According to r2SCAN+rVV10//rev-vdW-DF2, the reaction Ti(cyclo[CCHCHCHCH])(N(CH3)2)3* → Ti(N(CH3)2)3* + cyclo[CCHCHCHCH]* on N/Ti-terminated TiN(100) (remark: this method puts whole depositions too far uphill) has a reaction energy (each species adsorbed separately) of 0.93 eV. At the PBE0-D3(BJ) on r2SCAN+rVV10 geometries level, the reaction Si-O + HF → Si-F + H-O of one molecule with one Si-O bond in methylated silica glass (SiCOH) with three Si atoms per methyl group (simulation cell Si30C10O55H30) (attack at the Si of one SiO4 unit, 1.62 Å bond taken as typical, leaving O shared by 2 Si with a bridging angle of 132°) (remark: the same calculation in r2SCAN+rVV10 missed its lab check on reaction energies; the glass is a bond-switching model) shows a reaction energy (from the free gas and the empty glass, negative if favourable) of -0.02 eV.